Task: estimate the r2SCAN result for an O atom (bonded to 1 Ga and 3 Zn; 2.66 Å from the defect) at an O vacancy (charge 0; the missing O was bonded to 2 In and 2 Zn; nearest metals In at 1.4 Å, Zn at 1.8 Å, In at 2.4 Å, Zn at 2.8 Å and In at 3.8 Å) in amorphous-phase InGaZnO4 (remark: such values missed their lab check; a learned potential made the glass).
Answer: nuclear quadrupole coupling constant C_Q of ¹⁷O -2.73 MHz and asymmetry ηQ of the quadrupole coupling tensor 0.68